Calculations on Sc3GeN(101) [P4/mbm, no. 127] (7.1 Å slab) with N12 yield a density of states N(E) averaged over approximately EF ± 0.2 eV of 0.861 states/eV per atom.

Calculations on LaZn2In(001) [Pmma, no. 51] (15.3 Å slab) with PBEsol yield a density of states N(E) averaged over approximately EF ± 0.2 eV of 0.493 states/eV per atom.

With HSE06, we obtain for the (100) surface of MnCoGa [I4mm] (4.4 Å film) a density of states N(E) averaged over approximately EF ± 0.2 eV of 0.223 states/eV per atom, a spin polarisation near the Fermi level of 59.86 % and a largest atomic spin magnetic moment of 4.175 Bohr magnetons.

With r2SCAN+rVV10, we obtain for Ti2In5(100) [P4/mbm, no. 127] (9.9 Å slab) a density of states N(E) averaged over approximately EF ± 0.2 eV of 0.838 states/eV per atom.

With r2SCAN, we obtain for the (110) surface of Ni3CuAl2 [P4/mmm] (4.1 Å film) a density of states N(E) averaged over approximately EF ± 0.2 eV of 0.504 states/eV per atom.

With r2SCAN, we obtain for Ag3Cu7(110) [Pmmm, no. 47] (4.0 Å slab) (remark: doubtful) a density of states N(E) averaged over approximately EF ± 0.2 eV of 0.264 states/eV per atom.

Calculations on the (100) surface of MgCe2Cu2 [P4/mbm] (3.9 Å film) with r2SCAN+SOC yield a density of states N(E) averaged over approximately EF ± 0.2 eV of 1.098 states/eV per atom, a largest atomic spin magnetic moment of 1.084 Bohr magnetons and a maximum magnitude of the site-projected orbital moment of 0.223 Bohr magnetons.

With PBEsol, we obtain for Ti6AuAs2(10-10) [P-62m, no. 189] (6.1 Å slab) a density of states N(E) averaged over approximately EF ± 0.2 eV of 1.662 states/eV per atom.

With PBEsol, we obtain for Au3Cu [I4/mmm, no. 139] (remark: doubtful) a density of states N(E) averaged over approximately EF ± 0.2 eV of 0.255 states/eV per atom.

Calculations on the (10-10) surface of Ti5V7 [P-3m1] (4.3 Å film) with HSE06 yield a density of states N(E) averaged over approximately EF ± 0.2 eV of 0.942 states/eV per atom.

With HSE06, we obtain for Sc2In3(100) [P4/m, no. 83] (17.7 Å slab) a density of states N(E) averaged over approximately EF ± 0.2 eV of 0.519 states/eV per atom.

With PBEsol, we obtain for MnPdP [P4/nmm, no. 129] a density of states N(E) averaged over approximately EF ± 0.2 eV of 0.433 states/eV per atom, a spin polarisation near the Fermi level of -42.98 % and a largest atomic spin magnetic moment of 1.766 Bohr magnetons.

With r2SCAN+SOC, we obtain for Ru5Pt4 [I4/mmm, no. 139] a density of states N(E) averaged over approximately EF ± 0.2 eV of 0.857 states/eV per atom.

Calculations on TiVN(11-20) [P3m1, no. 156] (4.3 Å slab) with EV93 yield a density of states N(E) averaged over approximately EF ± 0.2 eV of 0.860 states/eV per atom.

Calculations on CaRhNiSi2(100) [I-4m2, no. 119] (5.9 Å slab) with HSE06 yield a density of states N(E) averaged over approximately EF ± 0.2 eV of 0.405 states/eV per atom.

Calculations on MgAgSn(110) [F-43m, no. 216] (18.2 Å slab) with PBEsol yield a density of states N(E) averaged over approximately EF ± 0.2 eV of 0.397 states/eV per atom.